{"formula": "(001)-oriented tetragonal BaWO₄ surface", "case": "9.7 Å thick", "xc": "HSE06@PBE", "ionization energy [eV]": 8.16}
{"formula": "(010)-oriented HfO₂ surface", "sg": "Pca2₁, no. 29", "case": "5.0 Å thick", "xc": "DFT-PBEsol", "ionization energy [eV]": 7.24}
{"formula": "(001)-oriented rock salt ScN surface", "case": "6.7 Å thick", "xc": "PW91", "ionization energy [eV]": 3.49}
{"formula": "HfZrS₄", "sg": "C2/m, no. 12", "case": "2D form, N = 2 layers", "xc": "rev-vdW-DF2", "ionization energy [eV]": 6.52}
{"formula": "GaSBr", "sg": "Pmmn, no. 59", "case": "2D form, number of layers: 1", "xc": "DFT (LDA)", "ionization energy [eV]": 6.56}
{"formula": "BiSb₃Se₂Te₄", "sg": "Pm, no. 6", "case": "2D form, number of layers: 1", "xc": "HSE06@PBE", "remark": "doubtful", "ionization energy [eV]": 5.08}
{"formula": "CrBr₂", "sg": "C2/m, no. 12", "case": "2D form, N = 4 layers", "xc": "PBE+D3(BJ)", "remark": "not the ground state", "ionization energy [eV]": 4.71}
{"formula": "WO₂", "sg": "P6₃/mmc, no. 194", "case": "2D form, N = 4 layers", "xc": "rev-vdW-DF2", "ionization energy [eV]": 6.40}
{"formula": "In2TeS", "case": "sheet", "xc": "WC", "remark": "doubtful", "ionization energy [eV]": 5.46}
{"formula": "(100)-oriented Sc₅InN₆ surface", "sg": "C2/m, no. 12", "case": "6.8 Å thick", "xc": "DFT-r2SCAN", "ionization energy [eV]": 3.86}
{"formula": "TiSiC2", "sg": "P3m1", "case": "(11-20) surface, 6.5 Å film", "xc": "DFT-PBEsol", "ionization energy [eV]": 4.31}
{"formula": "(100)-oriented Cd₃SeTe₂ surface", "sg": "Imm2, no. 44", "case": "9.0 Å thick", "xc": "HSE06@PBE", "ionization energy [eV]": 5.85}
{"formula": "SnO", "sg": "Pmn2₁, no. 31", "case": "2D form, N = 2 layers", "xc": "r2SCAN+rVV10", "ionization energy [eV]": 5.49, "experimental value": "SnO (P4/nmm): ionisation energy = 4.65 eV (film, p-type, measured in air, photoelectron spectroscopy in air)"}
{"formula": "portlandite (CaH₂O₂)", "case": "2D form, number of layers: 1", "xc": "PBE+D3(BJ)", "ionization energy [eV]": 4.89}
{"formula": "(100)-oriented α-LiSiNO surface", "case": "7.9 Å thick", "xc": "DFT-r2SCAN", "ionization energy [eV]": 6.19}
{"formula": "(112̄0)-oriented Cd₂MgSeTe₂ surface", "sg": "P3m1, no. 156", "case": "6.8 Å thick", "xc": "DFT-PBEsol", "ionization energy [eV]": 5.59}